Simulation summary

1. Sn3SeTe2 (I4/mmm), on the lattice of Pb3SeTe2: WC theoretical VBM–CBM gap 0.00 eV
2. ZrAu₃ (Pmmn), +3% biaxial strain in the (010) plane: HSE06 theoretical VBM–CBM gap 0.00 eV
3. Bi₃SbSe₂Te₄ (Pm), +2% biaxial strain in the (010) plane: LDA theoretical VBM–CBM gap 0.20 eV
4. SnGeSe₂ (Pmn2₁), +0.5% uniaxial strain along [100]: GW (G0W0 from PBEsol) theoretical VBM–CBM gap 0.82 eV
5. Cu₂InBTe₄ (I4̄): DD-r²SCANH theoretical VBM–CBM gap 1.42 eV
6. MnAl₂HfO₆ (R3): HISS (remark: not the ground state) theoretical VBM–CBM gap 6.00 eV
7. TiTa5Al2 (P-4m2): r2SCAN theoretical VBM–CBM gap 0.00 eV
8. Ti3Mo2Al (P4/mmm), at 4 GPa: PBEsol theoretical VBM–CBM gap 0.00 eV
9. α-Mg₂P₂O₇: HSE06 theoretical VBM–CBM gap 7.28 eV
10. NbMo4PtAl2 (Pm): PBEsol theoretical VBM–CBM gap 0.00 eV
11. Mg₂BeCd₂HgS₆ (Pm): PBE0 theoretical VBM–CBM gap 3.38 eV
12. HfTi4C5 (R-3m), -1.5% uniaxial strain along [11-20]: r2SCAN theoretical VBM–CBM gap 0.00 eV
13. HfTiSiGe (P21/m): TPSS theoretical VBM–CBM gap 0.00 eV
14. Ti₃RuZn₂ (I4/mmm), I4/mmm order with 67% unlike pairs: HSE06 theoretical VBM–CBM gap 0.00 eV
15. C8H4N2Se2 (P21/c), at 1 GPa: HSE06+D3 theoretical VBM–CBM gap 3.62 eV
16. NiAu2CuSn4 (C2/m): HISS theoretical VBM–CBM gap 0.00 eV
17. Ti3Pd5 (P4/mmm), at 10 GPa: r2SCAN theoretical VBM–CBM gap 0.00 eV
18. Ni₅Ag₃ (Fmmm): LDA theoretical VBM–CBM gap 0.00 eV
19. GaNbO4 (P1): SOGGA theoretical VBM–CBM gap 2.53 eV
20. KLiZnTe₂ (I4̄m2): DD-RSH-CAM theoretical VBM–CBM gap 2.84 eV
21. MgCd₃SSe₃ (P3m1): HSE06 theoretical VBM–CBM gap 2.05 eV
22. Mg2MnGa3 (R-3m): BEEF-vdW theoretical VBM–CBM gap 0.00 eV
23. Ti₃SnO₈ (P2), +0.75% uniaxial strain along [100]: LDA theoretical VBM–CBM gap 2.22 eV
24. In₂GaAl₅N₈ (Cm): r²SCAN+D3(BJ)-ATM theoretical VBM–CBM gap 2.35 eV